formula & space group & theory & remark & theoretical largest energy gap near the Fermi level [eV] & theoretical ε(lowest unoccupied) − ε(highest occupied) [eV] & largest local spin magnetic moment μ$_{spin}$ [μ_B] \\
\hline
BaRuO4F & C2/m & HISS & doubtful: the cells may be in different spin or electronic states, so their differences needn't come from the stated change & 2.540 & 0.061 & 0.545 \\